First-principles data

[SevenNet-l3i5+D3(BJ) (machine-learned potential)] ordered Sc₀.₅In₀.₅N [P4/mmm], uniaxial strain ∥ [110]: -2%: volume = 11.9 Å³ per atom
[GLLB-SC] calcium phosphide (Ca₃P₂) [P3̄m1], uniaxial strain ∥ [112̄0]: +2%: hole mass (harmonic mean over directions) = 0.501 m_e
[PET-OMAD-S (machine-learned potential)] Al₆P₅As [Cm]: volume = 20.8 Å³ per atom
[PBEsol] 6R-calcium disilicide [R3̄m]: lattice constant a = 3.853 Å, lattice constant c = 29.85 Å, density = 2.499 g/cm³, mean distance to the nearest neighbour = 2.588 Å, shortest distance from Ca to another atom = 2.977 Å [measured: a = 3.89, c = 30.53 Å (C12), density 2.5 g/cm³ (C12)]
[PBE] Ni8GeSi7 [Pm], +2.4% uniaxial strain along [001]: density of states within about 0.4 eV of the Fermi level = 0.316 states/eV per atom, uniaxial stress, positive in tension = 2.908 GPa
[PBEsol] HfTa3Si4 [Pm]: formation energy = -0.57 eV per atom
[PBE+D3] GaBNP [R3m]: volume = 12.1 Å³ per atom
[revPBE] chromium mononitride (CrN) [I4/mmm], uniaxial [110] strain of -2.4%, laterally clamped: density of states within about 0.4 eV of the Fermi level = 0.492 states/eV per atom, largest spin moment on one atom = 2.379 μB [measured: unstrained CrN (NaCl type): ordered moment 2.4 μB (for Cr, low temperature, neutron diffraction)]
[BLYP] IrPtNi₂Si₄ [Pm]: density of states within about 0.2 eV of the Fermi level = 0.260 states/eV per atom
[SevenNet-0 (machine-learned potential)] Ti₄WC₅ [R3̄m], uniaxial strain ∥ [0001]: +1%: volume = 10.3 Å³ per atom
[PBEsol] Mg₂AsI [R3m], uniaxial strain ∥ [112̄0]: +3%: lowest optical phonon at the zone centre (negative if imaginary) = 36.56 cm⁻¹
[PBE+D3(BJ)] zinc tin nitride (ZnSnN₂) [P6̄m2]: mean Fermi velocity = 2.829 10⁵ m/s
[vdW-DF-cx] VSnS₄, 2D sheet: work function = 5.88 eV
[PBEsol] W₂MoO₉ [Cmmm] (remark: doubtful: the gap is so narrow that the bands may be inverted): mean electron effective mass = 0.22 electron masses
[r2SCAN] In₃P₂As [P3̄m1]: formation energy = -0.11 eV per atom
[LDA] Pb₂HfSnO₆ [P4/mmm]: mean electron effective mass = 0.27 electron masses
[vdW-DF-cx] LuPtIn₂ [P4/mmm] (remark: doubtful: it includes the strain energy of another functional's geometry): formation energy = -0.54 eV per atom
[LAK] Sn₂GeN₄ [P2₁/m]: computed smallest direct gap = 1.115 eV
[PBE] SiTi [Fm-3m], -1.5% biaxial strain in the (001) plane: lowest optical phonon at the zone centre (negative if imaginary) = 386.0 cm⁻¹
[SCAN] ordered HfW₀.₅Mo₀.₅Si₄ [Cmm2]: density of states within about 0.4 eV of the Fermi level = 0.337 states/eV per atom
[MACE-MPA-0 (machine-learned potential)] ordered Si₀.₅Sn₀.₅ [Pmma], uniaxial strain ∥ [010]: -3% (remark: without LO-TO splitting): highest zone-center phonon frequency = 376 cm⁻¹
[MACE-MPA-0 (machine-learned potential)] ordered Sn₀.₅Si₀.₅Sb [P4/mmm]: shear modulus (Hill average) = 8.17 GPa, Young's modulus (Hill average) = 23.41 GPa, elastic constant C11 = 69.06 GPa, elastic constant C12 = 62.60 GPa, elastic constant C13 = 52.25 GPa, elastic constant C33 = 57.72 GPa
[PBEsol] ordered Y₃Sc₀.₅Al₀.₅N₄ [C2/m]: volume = 13.2 Å³ per atom
[r2SCAN] MnHg₄O₅ [P3m1]: largest spin moment on one atom = 4.440 μB